DFT results

r²SCAN on HSE06 geometries predicts that hafnium-site tantalum paired with hafnium-site magnesium in HfO$_{2}$ (hafnium dioxide) (space group Pca2$_{1}$) (charge -2, spin 1/2, about C1 symmetry, nucleus: Ta with 7 O at 1.94 to 2.40 Å, part of the defect and with the most spin) (remark: the electron may be partly the host's own) has a net spin on the atom (in its Voronoi cell) of 0.677 electrons.

PBEsol on HSE06 geometries gives Ni on Zr's site in monoclinic ZrO2 (space group P21/c) (charge -1, spin 1/2, about C1 symmetry, nucleus: Ni with 6 O at 1.86 to 2.19 Å, part of the defect and with the most spin) a net spin on the atom (in its Voronoi cell) of 0.770 electrons.